[DD-RSH-CAM] GaAl7N8 (Cm, no. 8), vanadium substitutional on gallium, ordered phase of the alloy: distance from the V atom to its nearest neighbour, N (charge -1) = 2.07 Å, displacement of the V atom from the lattice site (charge -1) = 0.06 Å